Simulation summary

Within PBEsol, the (11-20) HfZrN surface (P3m1, no. 156) (t_film = 11.3 Å) is found to have a surface formation energy of 2.25 J m⁻².
Substitutional Ga on the B site (9-fold site) in V2MoB4 (Immm, no. 71) (1 of 20 replaced) was studied in r2SCAN, where its substitution energy E_sub equals 3.25 eV.